Simulation summary

formula  symmetry  system  theory  remark  result
gas-phase reaction InEtCl2 → InEtCl + Cl  -  -  PBE0-D3(BJ)  -  In-Cl bond length to the leaving ligand in the reactant 2.332 angstrom; Wiberg-Mayer bond order to the leaving group (total) 0.88; inverse compliance constant of the breaking bond 196 N/m; Bader charge of the leaving ligand in the reactant -0.61 e; bond snapping energy (electronic, unrelaxed fragments) 393 kJ/mol
tellurobismuthite (Bi2Te3)  -  arsenic-for-bismuth substitution  r2SCAN+rVV10 with HSE06 band edges  this method missed its lab check  only stable charge state 0.00 e
clean AlN(10-10) surface  -  surface N atom (bonded to 4 Al; 0.1 Å below the adsorbate-free surface's top heavy atom; one of 2 alike) beside reacted WF6 (split into F4W (on Al and N) and 2 × F (on Al)), coverage 1.08 per nm²  HSE06 ΔSCF on r2SCAN+rVV10 geometries  its lab check passed, but had no case like this; other products may be lower  N 1s core ionization energy (relative to the vacuum level of the surface with no adsorbate, calibrated using one experimental peak) 400.93 eV; ΔE_B(N 1s) relative to the substrate line -0.19 eV
low-density amorphous InGaZnO4 (5.53 g/cm³)  -  In atom (bonded to 5 O; 3.84 Å from the defect) at an O vacancy holding two H (charge 0; as two H on metals; the missing O was bonded to 2 In, 1 Ga and 1 Zn; nearest metals Ga at 1.7 Å, Zn at 2.1 Å, In at 2.5 Å, In at 2.8 Å and Ga at 2.9 Å)  HSE06 on r2SCAN geometries  such values missed their lab check, which had only other elements; a learned potential made the glass  C_Q(¹¹⁵In) 343 MHz
C out-diffusion at the Rh(110) surface  -  1.6 C atoms/nm², from its most stable site up to 2.15 Å deep to that on the surface  BEEF-vdW on rescaled rev-vdW-DF2 geometries  -  overall barrier height excluding zero-point energy 0.28 eV
Si(NH2)3(CH2SiH3) + H2O → SiH3(CH3) + Si(OH)(NH2)3 (in water)  -  undissociated molecules at 1 mol/L in pure water, no explicit solvent  LC-ωPBE-D3(BJ)/SMD//B3LYP-D4  checked against only a few measurements  Gibbs free energy of reaction at 25 °C -95.4 kJ/mol
amorphous In-Ga-Zn-O (In:Ga:Zn = 2:1:1)  -  O atom (bonded to 3 In; 3.49 Å from the defect) at an O vacancy (charge 0; the missing O was bonded to 2 In and 2 Zn; nearest metals Zn at 1.6 Å, In at 1.9 Å, In at 2.2 Å, Zn at 2.4 Å and In at 3.5 Å)  r2SCAN  not checked against measurements; a learned potential made the glass; with the core hole its sign may differ  initial-state O 1s core-level binding energy shift relative to the O average in the defect-free film -0.20 eV; O 1s binding energy shift in the initial-state approximation, relative to the same atom without the defect 0.24 eV
HfCl2* on Si-terminated HfSi(210) (cell axes b < c < a)  -  -  r2SCAN+rVV10//rev-vdW-DF2  the same calculation in rev-vdW-DF2 missed its lab check  formation energy, ΔE_form, using solid Hf, HCl gas and H2 gas as references -4.31 eV
CoSi2  Fm-3m, #225  antimony-for-cobalt substitution  r2SCAN + defect scattering theory  not checked against measurements  specific residual resistivity (dilute limit) 6.71 μΩ cm per at.%
OH- and H-passivated Si(100)-2×1 with one of each per dimer, lined up on opposite sides of the dimer row  -  reaction O-H* + ZrCl4 → O-ZrCl3* + HCl (first ligand exchange), 1.18 nm² cell  transition-state theory on HSE06-D3(BJ)//r2SCAN+rVV10  r2SCAN+rVV10 missed its lab check on barriers  lg(k/s⁻¹) for passage over the barrier from the adsorbed state at 100 °C 4.6; lg(k/s⁻¹) for passage over the barrier from the adsorbed state at 200 °C 6.3; lg(k/s⁻¹) for passage over the barrier from the adsorbed state at 300 °C 7.5; lg(k/s⁻¹) for passage over the barrier from the adsorbed state at 400 °C 8.3
P segregant at the O-terminated Mo(110)/SiO2(0001) coincidence interface (SiO2 as α-quartz)  -  substituting on the most compressed Mo site, one solute atom per 1.19 nm², matched at 17:6 surface cells, rotated by 4.7°, SiO2 strained by -0.9% and -4.3%  r2SCAN  not checked against measurements; an idealized interface, with no sites tried inside the SiO2; the partner has distorted  impurity segregation energy with respect to the substitutional position in bulk Mo (negative = attractive) -1.32 eV
reaction Ti(N(CH3)2)3(Cp)* → Ti(N(CH3)2)2(Cp)* + N(CH3)2* on N/Ti-terminated TiN(100)  -  -  harmonic transition-state theory on r2SCAN+rVV10//rev-vdW-DF2  the same calculation in rev-vdW-DF2 missed its lab check on barriers  lg(k_fwd/s⁻¹) at 200 °C 1.3; lg(k_fwd/s⁻¹) at 300 °C 2.8; lg(k_fwd/s⁻¹) at 400 °C 3.9; lg(k_rev/s⁻¹) at 300 °C, site-normalised, unit coverages -11.8; log10 of the reaction probability per incident gas molecule at 300 °C -7.0
reactant complex of the gas-phase ligand exchange MoOCl3 + SiH3N(CH3)2 → MoO(N(CH3)2)Cl2 + SiH3Cl  -  doublet  PBE0-D3(BJ)//ωB97X-D3(BJ)  not checked against measurements  ΔH(298 K) relative to separated reactants -112.5 kJ/mol
(Zn, Sn)-codoped w-GaN with Zn on 16.7% and Sn on 16.7% of cation sites  -  stress-free, one quasi-random Ga32Zn8Sn8N48 cell  LDA  the same calculation in r2SCAN+rVV10 missed its lab check; the gap is narrow, which makes responses unsure  high-frequency relative permittivity ε_∞ perpendicular to c 6.86; extraordinary component of the high-frequency dielectric tensor, E ∥ c 7.07
CH3CH(CH3)NCCHNC(CH)CH3 adsorbate on the Al/Co-terminated CoAl(110) facet  -  -  rev-vdW-DF2  the program warned about an electronic state  net Bader charge of the adsorbate -2.22 e; Δφ on adsorption at 1.6 nm² per adsorbate -0.84 eV; highest harmonic vibrational frequency of the adsorbate 3071 1/cm
clean TiN(100) vs. amorphous Si3N4 (4.3 NH2/nm², 4.3 NH/nm²)  -  initial uptake of RuO4 after the inhibitor thiophene (100 Pa; a full layer wherever it stays), precursor at 10 Pa  transition-state theory on rev-vdW-DF2//r2SCAN+rVV10 (no better than guessing on published processes)  this method missed its lab check on sticking probabilities; first steps on ideal surfaces, not a film's selectivity; one patch of a glass that a learned potential made; the limits are for a further step that takes 1 s or no time; the slab has a lower form; this approach missed its lab check on selectivity  lower bound on log₁₀(r_TiN(100)/r_Si3N4) at 350 °C 7.8; upper limit of the base-10 logarithm of the uptake rate on TiN(100) relative to Si3N4 at 350 °C 10.1